{"compound": "Al", "space_group": "Fm-3m", "system": "decohesion at a (111) layer of lanthanum atoms substituting for aluminum, La areal density 3.63 nm⁻², i.e. 1 per 4 in-plane primitive cells, uncharged cell, interlayer spacing 2.30 Å at the cut", "method": "r²SCAN+rVV10 on r²SCAN geometries", "remark": "the same calculation in r2SCAN missed its lab check; the guests by themselves already part the crystal", "segregation energy per La atom from the bulk to the relaxed fracture surface (negative for an embrittler) [eV]": -1.57, "relaxed (W_sep − W_sep,pure)/W_sep,pure [%]": -41.4}